DFT results

| Crystal | System | Theory | Remark | Minimum work of separation [J/m^2] |
|---|---|---|---|---|
| junction of two bcc Mo(001) electrodes separated by F at 6.7 atoms per nm² | from bottom to top, no twist between close-packed directions | DFT (PBEsol) | the same calculation in r2SCAN missed its lab check; an idealized interface | 3.20 |